Simulation summary

GaAs, Ag interstitial, charge +1, atom: Ga with 4 As at 2.40 to 2.54 Å and 1 Ag at 2.62 Å, 2.6 Å from the defect | PBEsol ΔSCF on r2SCAN geometries (remark: such values missed their lab check, which had only other elements; one k-point can split like atoms by about 0.3 eV) | Ga 2p core-level shift (CLS) referenced to the ideal bulk crystal: 0.37 eV
amorphous In-Ga-Zn-O (In:Ga:Zn = 2:3:1), Ga atom (with a share of the trapped electrons; neighbours O at 1.85, 1.95 and 2.01 Å; nearest metal In at 2.55 Å; 2.34 Å from the defect) at an O vacancy holding one H (charge -1; as H on metal; the missing O was bonded to 2 In, 1 Ga and 1 Zn; nearest metals In at 1.7 Å, Zn at 2.2 Å, Ga at 2.3 Å, In at 3.1 Å and Ga at 3.4 Å) | HSE06 ΔSCF on r2SCAN geometries (remark: not checked against measurements; a learned potential made the glass; it may ionize in a larger cell; metals trap two of the electrons, and in HSE06 such forms are almost never as stable as charge +1; without the cell's charged background, about 0.2 eV higher per unit of positive charge) | Ga 2p XPS binding energy shift vs. the mean over Ga atoms in the defect-free film: -0.92 eV
amorphous In-Ga-Zn oxide (In:Ga:Zn = 1:4:1), Ga atom (neighbours O at 1.83, 1.85, 1.85 and 1.95 Å; nearest metal Ga at 3.07 Å), defect-free, quenched sample 7 | LAK ΔSCF on r2SCAN geometries (remark: not checked against measurements; a learned potential made the glass) | Ga 2p XPS binding energy shift vs. the mean over Ga atoms in the defect-free film: 0.37 eV
amorphous In-Ga-Zn-O (In:Ga:Zn = 3:2:1), Ga atom (neighbours O at 1.88, 1.94, 1.99, 2.14 and 2.19 Å; H at 1.73 Å; nearest metal In at 2.89 Å; 1.73 Å from the defect) at interstitial H (charge -1; as H on metal; nearest metals Ga at 1.7 Å, Ga at 1.9 Å, Ga at 2.8 Å, Ga at 2.9 Å and In at 3.3 Å) | LAK ΔSCF on r2SCAN geometries (remark: not checked against measurements; a learned potential made the glass; usually not the lowest form at this charge; without the cell's charged background, about 0.2 eV higher per unit of positive charge) | Ga 2p XPS binding energy shift vs. the mean over Ga atoms in the defect-free film: -0.31 eV
Al$_2$SiO$_5$/GaN(0001) stack, Ga atom (bonded to 1 O at 1.91 Å and 3 N at 1.92 to 1.96 Å; bonded to the added O; 1.6 Å into the GaN from the interface at the N face (000-1) of GaN) at an N dangling bond (backed by three Ga) with O in place of the N (charge 0; 1.2 Å into the GaN from the interface at the N face (000-1) of GaN) in a stack | PBEsol ΔSCF on HSE06 geometries (remark: atoms' shifts narrowly missed their lab check; one small model of the interface) | ΔE$_B$(Ga 2p) with respect to the mean E$_B$ inside the GaN without the defect: 0.31 eV | initial-state Ga 2p CLS vs. the mean line of the defect-free GaN interior: 0.08 eV | final-state contribution to the Ga 2p binding-energy shift relative to the mean line inside defect-free GaN: 0.23 eV
amorphous In-Ga-Zn-O (In:Ga:Zn = 1:3:6), Ga atom (with a share of the trapped electrons; neighbours O at 1.87, 1.89 and 2.01 Å; nearest metal Zn at 2.66 Å; 1.46 Å from the defect) at an O vacancy with one H 2.3 Å away (charge -1; as H on metal; the missing O was bonded to 1 Ga and 3 Zn; the metals nearest to the vacant site are Ga at 1.5 Å, Zn at 1.7 Å, Zn at 1.7 Å, Zn at 2.6 Å and In at 3.4 Å) | LAK ΔSCF on r2SCAN geometries (remark: not checked against measurements; a learned potential made the glass; metals trap two of the electrons, and in HSE06 such forms are almost never as stable as charge +1; without the cell's charged background, about 0.2 eV higher per unit of positive charge) | Ga 2p XPS binding energy shift vs. the mean over Ga atoms in the defect-free film: -0.42 eV
a-Ga-Zn-O (cation ratio Ga:Zn = 1:5), Ga atom (with a share of the trapped electrons; neighbours O at 1.85, 1.89 and 1.92 Å; nearest metal Zn at 2.47 Å; 4.17 Å from the defect) at interstitial H (charge -1; as a hydroxyl; nearest metals Zn at 2.4 Å, Ga at 2.4 Å, Zn at 2.5 Å, Zn at 2.7 Å and Zn at 2.7 Å) | LAK ΔSCF on r2SCAN geometries (remark: not checked against measurements; a learned potential made the glass; metals trap two of the electrons, and in HSE06 such forms are almost never as stable as charge +1; includes a lasting rearrangement of the glass; without the cell's charged background, about 0.2 eV higher per unit of positive charge) | Ga 2p XPS binding energy shift vs. the mean over Ga atoms in the defect-free film: -0.79 eV
wurtzite GaN in P63mc, As on N's site next to Zn on Ga's site, charge +1, atom: Ga with 3 N at 1.91 to 1.94 Å and 1 As at 2.30 Å, 2.3 Å from the defect | HSE06 ΔSCF on r2SCAN geometries (remark: such values missed their lab check, which had only other elements; the ground state's spin is unsure) | Ga 2p core-level shift (CLS) referenced to the ideal bulk crystal: 0.48 eV
a-Ga-Zn-O (cation ratio Ga:Zn = 1:2), Ga atom (neighbours O at 1.85, 1.87 and 1.88 Å; H at 1.65 Å; nearest metal Zn at 2.97 Å; 1.65 Å from the defect) at an O vacancy holding two H (charge +2; as one H on metal and a hydroxyl; the missing O was bonded to 1 Ga and 3 Zn; nearest metals Ga at 1.7 Å, Zn at 2.1 Å, Zn at 2.3 Å, Zn at 2.9 Å and Ga at 3.4 Å) | LAK ΔSCF on r2SCAN geometries (remark: not checked against measurements; a learned potential made the glass; without the cell's charged background, about 0.2 eV higher per unit of positive charge) | Ga 2p XPS binding energy shift vs. the mean over Ga atoms in the defect-free film: 0.64 eV
amorphous In-Ga-Zn oxide (In:Ga:Zn = 1:3:2), Ga atom (neighbours O at 1.78, 1.82, 1.87 and 1.95 Å; nearest metal Ga at 2.75 Å; 2.37 Å from the defect) at an O vacancy (charge +2; the missing O was bonded to 1 In and 2 Ga; nearest metals Ga at 2.4 Å, In at 2.5 Å, Ga at 2.5 Å, Zn at 2.9 Å and Zn at 3.3 Å) | HSE06 ΔSCF on r2SCAN geometries (remark: not checked against measurements; a learned potential made the glass; without the cell's charged background, about 0.2 eV higher per unit of positive charge) | Ga 2p XPS binding energy shift vs. the mean over Ga atoms in the defect-free film: 0.49 eV
pseudomorphic Al0.25Ga0.75N on GaN(0001), Ga atom (bonded to 3 N at 1.96 to 2.00 Å; 1.9 Å from the defect's centre; 3.5 Å into the Al0.25Ga0.75N from the interface at the N face (000-1) of GaN) at an N vacancy (charge 0; spin moment 1 μB; 4.1 Å into the Al0.25Ga0.75N from the interface at the N face (000-1) of GaN) in a stack | HSE06 ΔSCF (remark: atoms' shifts narrowly missed their lab check; one small model of the interface; the alloy is an ordered stand-in; the mean of any spin-split line) | defect-induced shift in the Ga 2p binding energy of the same atom: -0.29 eV
a-Ga-Zn-O (cation ratio Ga:Zn = 1:1), Ga atom (with a share of the trapped electrons; neighbours O at 1.82 and 1.89 Å; nearest metal Ga at 2.43 Å; 1.2 Å from the defect) at an O vacancy (charge 0; the missing O was bonded to 2 Ga and 1 Zn; nearest metals Ga at 1.2 Å, Ga at 1.7 Å, Zn at 2.7 Å, Ga at 3.1 Å and Zn at 3.3 Å) | LAK ΔSCF on r2SCAN geometries (remark: not checked against measurements; a learned potential made the glass) | Ga 2p XPS binding energy shift vs. the mean over Ga atoms in the defect-free film: 0.18 eV
amorphous In-Ga-Zn-O (In:Ga:Zn = 1:2:1), Ga atom (neighbours O at 1.78, 1.85, 1.86 and 2.10 Å; nearest metal Zn at 2.91 Å; 2.61 Å from the defect) at an O vacancy (charge +2; the missing O was bonded to 1 In, 1 Ga and 1 Zn; nearest metals In at 2.1 Å, Zn at 2.3 Å, Ga at 2.6 Å, Ga at 3.7 Å and Ga at 3.9 Å) | LAK ΔSCF on r2SCAN geometries (remark: not checked against measurements; a learned potential made the glass; without the cell's charged background, about 0.2 eV higher per unit of positive charge) | Ga 2p XPS binding energy shift vs. the mean over Ga atoms in the defect-free film: 0.45 eV
a-In-Ga-O (cation ratio In:Ga = 2:1), Ga atom (neighbours O at 1.86, 1.91, 1.91 and 2.00 Å; H at 1.77 Å; nearest metal In at 3.01 Å; 1.77 Å from the defect) at an O vacancy holding two H (charge 0; as two H on metals; the missing O was bonded to 1 In and 2 Ga; nearest metals Ga at 2.0 Å, Ga at 2.1 Å, In at 2.4 Å, In at 2.9 Å and Ga at 3.6 Å) | HSE06 ΔSCF on r2SCAN geometries (remark: not checked against measurements; a learned potential made the glass) | Ga 2p XPS binding energy shift vs. the mean over Ga atoms in the defect-free film: 0.01 eV
a-In-Ga-O (cation ratio In:Ga = 1:1), Ga atom (neighbours O at 1.82, 1.83, 1.88 and 1.90 Å; nearest metal Ga at 2.84 Å; 2.56 Å from the defect) at interstitial H (charge +1; as a hydroxyl; nearest metals Ga at 2.4 Å, Ga at 2.5 Å, Ga at 2.5 Å, Ga at 2.6 Å and In at 3.2 Å) | r2SCAN ΔSCF (remark: not checked against measurements; a learned potential made the glass; without the cell's charged background, about 0.2 eV higher per unit of positive charge) | Ga 2p XPS binding energy shift vs. the mean over Ga atoms in the defect-free film: 0.19 eV
amorphous HfO2 on amorphous InGaZn4O7, Ga atom (bonded to 3 O at 1.81 to 2.21 Å and 1 N at 1.83 Å; bonded to the added N; 0.2 Å into the amorphous InGaZn4O7 from the interface) at an O vacancy with 2 N in place of 2 O beside it (charge +6; 1.3 Å into the amorphous InGaZn4O7 from the interface) in a stack | HSE06 ΔSCF (remark: atoms' shifts narrowly missed their lab check; one small model of the interface; includes a wider rearrangement of the stack; an unsure alignment; atoms move off their sites; the defect has rebonded away from its first site) | defect-induced shift in the Ga 2p binding energy of the same atom: 0.92 eV
amorphous Ga-Zn oxide (Ga:Zn = 2:1), Ga atom (neighbours O at 1.89, 1.95, 1.95 and 2.03 Å; H at 1.62 Å; nearest metal Ga at 2.76 Å; 1.62 Å from the defect) at an O vacancy holding two H (charge 0; as two H on metals; the missing O was bonded to 2 Ga and 2 Zn; nearest metals Ga at 2.2 Å, Ga at 2.4 Å, Zn at 2.5 Å, Zn at 2.6 Å and Ga at 3.6 Å) | HSE06 ΔSCF on r2SCAN geometries (remark: not checked against measurements; a learned potential made the glass) | Ga 2p XPS binding energy shift vs. the mean over Ga atoms in the defect-free film: -0.70 eV
amorphous In-Ga oxide (In:Ga = 1:5), Ga atom (neighbours O at 1.90, 1.94, 1.95, 2.17 and 2.33 Å; H at 1.58 Å; nearest metal Ga at 2.96 Å; 1.58 Å from the defect) at an O vacancy holding one H (charge -1; as H on metal; the missing O was bonded to 4 Ga; nearest metals Ga at 1.4 Å, Ga at 1.8 Å, Ga at 2.3 Å, Ga at 2.5 Å and Ga at 3.3 Å) | HSE06 ΔSCF on r2SCAN geometries (remark: not checked against measurements; a learned potential made the glass; it may ionize in a larger cell; metals trap two of the electrons, and in HSE06 such forms are almost never as stable as charge +1; without the cell's charged background, about 0.2 eV higher per unit of positive charge) | Ga 2p XPS binding energy shift vs. the mean over Ga atoms in the defect-free film: -1.01 eV
amorphous InGaZnO4 (cooled at 270 K/ps), Ga atom (neighbours O at 1.88, 1.88, 1.92 and 2.05 Å; H at 1.68 Å; nearest metal Zn at 3.12 Å; 1.68 Å from the defect) at an O vacancy with one H 2.3 Å away (charge -1; as H on metal; the missing O was bonded to 2 In and 2 Zn; the metals nearest to the vacant site are Zn at 1.6 Å, In at 1.8 Å, Zn at 1.9 Å, In at 2.3 Å and Ga at 3.4 Å) | LAK ΔSCF on r2SCAN geometries (remark: not checked against measurements; a learned potential made the glass; it may ionize in a larger cell; metals trap two of the electrons, and in HSE06 such forms are almost never as stable as charge +1; without the cell's charged background, about 0.2 eV higher per unit of positive charge) | Ga 2p XPS binding energy shift vs. the mean over Ga atoms in the defect-free film: -0.37 eV
bixbyite In2O3 in Ia-3, Ga on In's site next to Hf on In's site, charge +1, on the In site with 6 O at 2.18 Å and the In site with 6 O at 2.13 to 2.23 Å, atom: Ga with 6 O at 2.03 to 2.13 Å, part of the defect | PBEsol ΔSCF on r2SCAN geometries (remark: such values missed their lab check, which had only other elements) | Ga 2p core-level shift with respect to Ga_In in the 0 charge state: 0.33 eV
a-In-Ga-O (cation ratio In:Ga = 1:2), Ga atom (with a share of the trapped electrons; neighbours O at 1.82, 1.88 and 1.90 Å; nearest metal In at 2.58 Å; 1.65 Å from the defect) at an O vacancy with one H 3.6 Å away (charge -1; as H on metal; the missing O was bonded to 1 In and 2 Ga; the metals nearest to the vacant site are In at 1.5 Å, Ga at 1.7 Å, In at 2.5 Å, Ga at 3.0 Å and Ga at 3.3 Å) | r2SCAN ΔSCF (remark: not checked against measurements; a learned potential made the glass; metals trap two of the electrons, and in HSE06 such forms are almost never as stable as charge +1; without the cell's charged background, about 0.2 eV higher per unit of positive charge) | Ga 2p XPS binding energy shift vs. the mean over Ga atoms in the defect-free film: -0.85 eV
amorphous Ga-Zn oxide (Ga:Zn = 5:1), Ga atom (with a share of the trapped electrons; neighbours O at 1.92, 1.92, 1.93 and 2.33 Å; nearest metal Ga at 2.41 Å; 1.76 Å from the defect) at an O vacancy (charge 0; the missing O was bonded to 3 Ga and 1 Zn; nearest metals Ga at 1.4 Å, Ga at 1.8 Å, Zn at 2.6 Å, Ga at 2.8 Å and Ga at 3.5 Å) | LAK ΔSCF on r2SCAN geometries (remark: not checked against measurements; a learned potential made the glass; includes a lasting rearrangement of the glass) | Ga 2p XPS binding energy shift vs. the mean over Ga atoms in the defect-free film: -0.71 eV
amorphous Al2O3 on amorphous In3GaZn2O8, Ga atom (bonded to 4 O at 1.89 to 2.01 Å and 1 F at 1.95 Å; bonded to the added F; 1.1 Å into the amorphous In3GaZn2O8 from the interface) at an O vacancy with added 2 F (charge 0; 0.7 Å into the amorphous In3GaZn2O8 from the interface) in a stack | HSE06 ΔSCF (remark: atoms' shifts narrowly missed their lab check; one small model of the interface) | Ga 2p core-level shift with respect to the mean binding energy in the interior of a-In$_3$GaZn$_2$O$_8$ without the defect: 0.73 eV
amorphous In-Ga-Zn oxide (In:Ga:Zn = 2:1:2), Ga atom (with a share of the trapped electrons; neighbours O at 1.86, 1.90 and 1.93 Å; nearest metal Ga at 2.39 Å; 2.55 Å from the defect) at interstitial H (charge -1; as a hydroxyl; nearest metals Ga at 2.3 Å, Ga at 2.5 Å, Ga at 2.6 Å, Zn at 2.6 Å and In at 2.6 Å) | LAK ΔSCF on r2SCAN geometries (remark: not checked against measurements; a learned potential made the glass; metals trap two of the electrons, and in HSE06 such forms are almost never as stable as charge +1; includes a lasting rearrangement of the glass; without the cell's charged background, about 0.2 eV higher per unit of positive charge) | Ga 2p XPS binding energy shift vs. the mean over Ga atoms in the defect-free film: -0.18 eV